First-principles data

rhombohedral lutetium copper zinc oxide LuCuZn2O4 (space group R-3m); r2SCAN; compression modulus 140 GPa
thiospinel CuRh2S4, (100) facet; r2SCAN; surface formation energy 0.86 J/m^2